GdRh₅ in P6/mmm by DFT (r2SCAN) => ΔEf -0.3 eV atom⁻¹
Zr₅Ag in P4/mmm by DFT (r2SCAN) => ΔEf 0.0 eV atom⁻¹
La₄B₃C₄ in P2/m by DFT (r2SCAN) => ΔEf -0.4 eV atom⁻¹
NdDyCr₂O₈ in F222 by r²SCAN+U => ΔEf -2.8 eV atom⁻¹
SrCa₂GaN in P4/mmm by r²SCAN+rVV10 => ΔEf -0.7 eV atom⁻¹
ZrNiPdAl in P6₃mc by DFT (r2SCAN) => ΔEf -0.7 eV atom⁻¹
LaY₃Al₂ in Pmc2₁ by DFT (r2SCAN) => ΔEf -0.3 eV atom⁻¹
CaTiBi₃ in Pbcm by r²SCAN+rVV10 => ΔEf -0.5 eV atom⁻¹
TbFe₂Al₁₀ in Cmcm by DFT (r2SCAN) => ΔEf -0.3 eV atom⁻¹
Rb₃Y₃NbS₈ in R-3m by r²SCAN+rVV10 => ΔEf -1.9 eV atom⁻¹
BiCu₂F₈ in I422 by DFT (r2SCAN) => ΔEf -2.0 eV atom⁻¹
Na₅TlSe₄ in P2₁/m by r²SCAN+rVV10 => ΔEf -1.1 eV atom⁻¹
Mn₄B₃ in Pnma by DFT (r2SCAN) => ΔEf -0.3 eV atom⁻¹
SrBe₂Si₂O₇ in Pmn2₁ by DFT (r2SCAN) => ΔEf -3.1 eV atom⁻¹
Rb₃Pm₃ZrS₈ in R-3m by r²SCAN+rVV10 => ΔEf -2.1 eV atom⁻¹
Zr2Co2Ge in C2/c by DFT (r2SCAN) => ΔEf -0.4 eV atom⁻¹